Calculated properties

tetragonal Cu$_{6}$Mg$_{2}$P$_{5}$ [#139] by r2SCAN => electric field gradient V$_{zz}$ at Mg -0.21 ×10²¹ V/m², EFG asymmetry (Mg) 0.00, size of the Mg NMR quadrupolar coupling C$_{Q}$ 1.00 MHz, highest-frequency Mg NQR line 0.301 MHz
tetragonal BiRh$_{4}$La$_{2}$Sb$_{3}$ [#115] by r2SCAN => electric field gradient V$_{zz}$ at La 3.61 ×10²¹ V/m², EFG asymmetry (La) 0.20, size of the La NMR quadrupolar coupling C$_{Q}$ 18.0 MHz, highest-frequency La NQR line 3.84 MHz, electric field gradient V$_{zz}$ at Bi -39.3 ×10²¹ V/m², EFG asymmetry (Bi) 0.00